Computed values

- HfZrO4 (HZO) (space group #7), Rh at the Hf position (RhHf), polar orthorhombic phase, Hf and Zr in alternate (001) planes, charge -2, spin 1/2, about C1 symmetry: r2SCAN on HSE06 geometries total spin population on the Hf atoms 0.01 electrons, total spin population on the O atoms 0.16 electrons, total spin population on the Rh atoms 0.82 electrons, total spin population on the Zr atoms 0.01 electrons